Calculated properties

crystal & space group & system & functional & result \\
\hline
Rb$_2$ZnO$_2$ & #72 & - & r²SCAN & computed band gap 2.60 eV \\
LaBiO$_2$Cl$_2$ & #11 & - & r²SCAN & density 6.40 g/cm³; energy above competing phases -12 meV/atom; cohesive energy 4.89 eV/atom \\
Ba$_2$N & #166 & - & vdW-DF3-opt2 & energy of formation -0.59 eV/atom \\
Zn recoil in GaN under +1% strain & - & - & VASP (LDA) & least electron energy that displaces 338 keV; energy of the Frenkel pair 8.06 eV; barrier against return 0.603 eV; pair's relaxation volume 12.4 Å³ \\
Cr$_2$UO$_9$ & #2 & - & HSE06 & computed least direct gap 3.48 eV \\
NiCuSb$_2$(10$\bar{1}$0) surface & #164 & no spin & PBE & work function 4.46 eV \\
Ba2BiNiO6 & Fm-3m & - & r2SCAN+U & energy of formation -1.91 eV/atom \\
RbScO$_2$ & #166 & - & r²SCAN & hole self-trapping energy 0.53 eV; depth of the self-trapped hole's level 1.75 eV \\